Simulation summary

| Compound | Method | d(Sn-H) to the leaving ligand in the reactant [Å] | Total Wiberg-Mayer bond index to the leaving ligand | Reciprocal of the compliance constant of the bond that breaks [N/m] | Σq_Bader over the atoms of the leaving ligand, reactant state [e] | Electronic bond dissociation energy without fragment relaxation [kJ mol⁻¹] |
|---|---|---|---|---|---|---|
| gas-phase reaction SnH3F → SnH2F + H | PBE0-D3(BJ) | 1.703 | 0.93 | 226 | -0.33 | 318 |
| gas-phase reaction SnH2Et2 → SnHEt2 + H | PBE0-D3(BJ) | 1.719 | 0.93 | 210 | -0.37 | 321 |
| gas-phase reaction SnH2Br2 → SnHBr2 + H | PBE0-D3(BJ) | 1.699 | 0.90 | 228 | -0.29 | 297 |